Calculated properties

DFT-HSE06 gives Zr incorporated on the Y sublattice in orthorhombic YFeIn₅ [Pmmm, No. 47] (1-in-4 replacement) a DOS near E_F (about ±0.4 eV) of 0.295 states/eV per atom, a total spin magnetic moment of the cell of 0.001 Bohr magnetons and a largest local spin magnetic moment μ_spin of 2.824 Bohr magnetons. DFT (LDA) gives a slab cut parallel to the (110) plane of Cs₂RbScF₆ (roughly 13 angstroms thick, using the ordered phase's crystallographic axes, outermost fluorine atoms replaced by chlorine) a VBM depth below vacuum of 5.98 eV. MS1 predicts that tetragonal Ta₂Pd [P4/nmm, No. 129] has a DOS near E_F (about ±0.2 eV) of 0.798 states/eV per atom. DFT-r2SCAN gives In substituting for Nb (site 1 of 2) in NbRh [Pmma] (1 in 12) a unit-cell parameter a of 13.70 angstrom, a b-axis lattice constant of 2.867 angstrom, a lattice constant c of 4.813 angstrom, an average distance from the dopant site to its 12 nearest neighbors of 2.831 angstrom and an atomic volume change ΔΩ/Ω_0 of 0.687 %. SevenNet-l3i5 (machine-learned potential) gives a neutral vacancy on the O sublattice in tetragonal Ag₂PO₄ [I4/mmm, No. 139] (pure-element reservoirs, 28-atom supercell) an E_f of 1.79 eV. optPBE-vdW gives orthorhombic CoPt₂ [Cmcm, No. 63] a DOS near E_F (about ±0.2 eV) of 1.014 states/eV per atom, a spin polarization near the Fermi level of -45.08 % and a largest local spin magnetic moment μ_spin of 1.868 Bohr magnetons. DFT-PBEsol gives a (11-20) film of MgIr2Zn6 (about 7 Å thick ({10-10} on the underlying hexagonal axes), with Cd for the outermost Zn) an E_vac − E_F of 4.19 eV. vdW-DF predicts that the (100) facet of tetragonal Ir₃Zn [I4/mmm, No. 139] (film thickness 3.8 Å) (remark: doubtful: it includes the strain energy of another functional's geometry) has a γ_surf of 2.23 J/m^2. DFT (LDA) predicts that Sb incorporated on the Sn sublattice in a sheet of SnGeSe₄ (1-in-4 replacement) (remark: doubtful) has an E_vac − E_F of 5.74 eV. DFT-PBEsol gives the (010) surface of La2NiSn4 [Amm2] (6.8 Å film) an E_vac − E_F of 3.81 eV. DFT (LDA) predicts that Cs2Al2P2S [C2/m] (remark: doubtful: it includes the strain energy of another functional's geometry) has a heat of formation of -0.87 eV per atom. MACE-MPA-0 (machine-learned potential) predicts that orthorhombic Al₅AsSb₄ [Imm2, No. 44] has a heat of formation of -0.21 eV per atom.